DFT results

Calculations on La3AlCl3 [Pm-3m] with GGA-PBEsol yield a λ × mean-squared phonon energy of 48 meV² and a logarithmic average phonon frequency ω$_{log}$ of 14.0 meV. Calculations on Pt$_{5}$InP [P4/mmm, #123] with GGA-PBEsol yield a λ × mean-squared phonon energy of 44 meV² and a logarithmic average phonon frequency ω$_{log}$ of 11.5 meV.